We ran GGA-PBEsol on Zr2FeAl3 in R-3m (all spins aligned parallel) and found that its magnetic moment is 0.25 μB/atom.
When CoRh in Pnma is calculated with GGA-PBEsol, the formation energy is 0.07 eV/atom.
We ran rev-vdW-DF2 on TaVS2Se2 in R3m (fixed TaMoS2Se2 cell) and found that its magnetic moment is 0.13 μB/atom.
We ran r2SCAN+D3(BJ) on SnZrSe2Te2 in Cm (-2.4% biaxial strain in the (100) plane) and found that its calculated band gap is 0.00 eV.